According to MEAM (force field), CoMn3Ni4 intermetallic (space group P4/mmm, tetragonal) (uniaxial strain ε = +2.4% along [110]) (remark: not the ground state) has a wavenumber of the lowest-lying optical phonon at the Brillouin zone centre (negative if imaginary) of 65.06 cm^-1.
According to PET-MAD-S 1.6 (machine-learned potential), GaAl2As2P (space group I-4m2, tetragonal) has a wavenumber of the lowest-lying optical phonon at the Brillouin zone centre (negative if imaginary) of 88.11 cm^-1.
According to DFT-r2SCAN, ordered Ga0.5Al0.5P0.5As0.5 (space group R3m, rhombohedral) (uniaxial strain ε = -1% along [0001]) has a wavenumber of the lowest-lying optical phonon at the Brillouin zone centre (negative if imaginary) of 77.69 cm^-1.
At the DFT-HSE06 level, ordered Cd0.4Zn0.6S0.4Te0.6 (space group R3m, rhombohedral) shows a wavenumber of the lowest-lying optical phonon at the Brillouin zone centre (negative if imaginary) of 26.62 cm^-1.